Computed values

Calculations on CdIn3Ir2Sr4 in Cm with optB88-vdW (remark: doubtful: it includes the strain energy of another functional's geometry) yield a ΔH_mix relative to Sr2IrCd2 (C2/m) and Sr2IrIn2 (C2/m) of 10.35 meV/atom.